monoclinic gallium sesquioxide by QSGW with the vertex → band gap by QSGW with the vertex 5.75 eV, least direct gap by QSGW with the vertex 5.79 eV; vs observed: band gap 4.85 eV (300 K), smallest direct gap 4.9 eV (β, ARPES)